DFT results

At the hybrid DFT (HSE06) level, a Mo_Si center in 4H-silicon carbide (P63mc) (4H polytype, charge -1, spin 3/2, on the quasi-cubic site of Si, about Cs symmetry, nucleus: Si with 4 C at 1.85 to 1.91 Å, 3.06 Å from the atom with the most spin, mean of 3 alike) (remark: the isotropic part lacks core polarization) shows a ²⁹Si a_iso of -17.0 MHz and an axial spin-dipolar term b of the ²⁹Si A-tensor (A∥ = a_iso + 2b) of -0.93 MHz. According to PBEsol on HSE06 geometries, the Sn_Si-Ni_i complex in Si (silicon) (charge +1, spin 1/2, about Cs symmetry, nucleus: Si with 4 Si at 2.36 Å, 5.9 Å from the atom with the most spin, mean of 2 alike) (remark: sensitive to the k-mesh; the isotropic part lacks core polarization) has a ²⁹Si a_iso of -4.04 MHz and an axial spin-dipolar term b of the ²⁹Si A-tensor (A∥ = a_iso + 2b) of -2.15 MHz.